DFT results

4H-silicon carbide, F–As complex (F_C–As_Si), ground-state structure at each charge state q | HSE06 hybrid DFT (remark: it may have changed its form; not checked against measurements) | CTL (+2/+1) referenced to the valence band edge, -2% in-plane biaxial strain on (001) 1.914 eV
gas-phase dissociation Ru(CO)2(CNMe)⁻ → Ru(CO)2⁻ + CNMe, CNMe: methyl isocyanide | ωB97M-V//ωB97X-D3(BJ) (remark: not checked against measurements) | reaction energy for dissociation at 0 K 1.57 eV
Au3Hf (No. 59), r²SCAN meta-GGA geometry, axes labelled b, c, a from longest to shortest | r2SCAN meta-GGA | G/A (ballistic) across (001) 0.368 ×10¹⁵ S/m² | G/A (ballistic) across (100) 0.491 ×10¹⁵ S/m² | G/A (ballistic) across (010) 0.697 ×10¹⁵ S/m² | G/A (ballistic) across (110) 0.555 ×10¹⁵ S/m² | G/A (ballistic) across (101) 0.462 ×10¹⁵ S/m² | G/A (ballistic) across (011) 0.547 ×10¹⁵ S/m²
LaF3 surface with (0001) orientation, ligand transfer F* + BCl3 → Cl* + BFCl2, which hands Cl to a top La atom (originally bonded to 9 F), 1.33 nm² supercell | transition-state theory on HSE06-D3(BJ)//r2SCAN+rVV10 (remark: r2SCAN+rVV10 missed its lab check on barriers; the products lie above the transition state) | log10 k (k in s⁻¹) at 150 °C, starting from the adsorbed state 7.6 | log10 k (k in s⁻¹) at 250 °C, starting from the adsorbed state 8.6 | log10 k (k in s⁻¹) at 350 °C, starting from the adsorbed state 9.2
the reaction Ru(CH2CHCHCH2)(PhEt)* → Ru(CH2CHCHCH)(PhEt)* + H* on Ru(0001) precovered with 7.5 NH per nm², 1.59 nm² cell, PhEt: ethylbenzene | rev-vdW-DF2 (remark: this method missed its lab check on clean surfaces' barriers) | forward activation barrier from the adsorbed reactant 0.67 eV | apparent activation energy relative to the gas-phase reactant -0.42 eV | ΔETS relative to the clean surface (gas-phase reference for both) 2.48 eV
sapphire (alumina), vacancy–Si complex (Vac_Al–Si_Al), charge 0, spin 1, about C1 symmetry, nucleus: O with 4 Al at 1.85 to 2.08 Å, 2.3 Å from the atom with the most spin, mean of 2 alike | HSE06 hybrid DFT | atomic p spin population ρp (PAW sphere) 0.116 electrons
rutile tin dioxide, interstitial Ru atom (Ru_i), under the most favourable growth conditions for the dopant, Δμ_Ru = 0 eV relative to the elemental phase | r2SCAN with HSE06 band edges (remark: a lower state may be missing; not checked against measurements) | formation energy at the VBM for charge state +2 -1.07 eV
180° ferroelectric domain wall parallel to (110) in the polar orthorhombic (Pca2_1) phase of Hf0.5Zr0.5O2, with the tetragonal pattern kept and the polar layers in register, cations ordered in planes that alternate along a | LDA on r2SCAN+rVV10 geometries (remark: not checked against measurements) | domain-wall energy 339.1 mJ/m² | barrier for rigid one-step wall motion, O staying in its cation tetrahedron 73.4 mJ/m²
the gas-phase reaction AsMe2(nPr) → AsMe2 + nPr | ωB97M-V//PBE0-D3(BJ) | bond strength as the dissociation enthalpy at T = 298 K 260.3 kJ mol⁻¹ | G(products) − G(reactants) at 298 K and 1 bar 204 kJ mol⁻¹ | G(products) − G(reactants) at 500 K and 1 bar 165 kJ mol⁻¹ | G(products) − G(reactants) at 700 K and 1 bar 126 kJ mol⁻¹
gaseous AlCl3(AsH3)⁺, doublet, in loosely held pieces, cation of: (arsine)trichloroaluminium | ωB97X-D3(BJ) (remark: DFT may falsely share the charge between the ion's pieces) | smallest Al–Cl separation 2.029 Å | distance between the aluminum and arsenic atoms 3.692 Å
gaseous GaO2, name: gallium dioxide | ωB97X-D3(BJ) | harmonic frequency ω_1 (of 4 modes, lowest first) 182 cm^-1 | harmonic frequency ω_2 (of 4 modes, lowest first) 196 cm^-1 | harmonic frequency ω_3 (of 4 modes, lowest first) 659 cm^-1 | harmonic frequency ω_4 (of 4 modes, lowest first) 975 cm^-1
Sm-doped m-ZrO2 (P21/c), 18.8 cat% Sm, with 4.69% compensating O vacancies, fully relaxed Zr26Sm6O61 supercell, one special quasi-random structure | r2SCAN+rVV10 | monoclinic cell angle 98.1 degrees | cell volume per cation 36.43 Å^3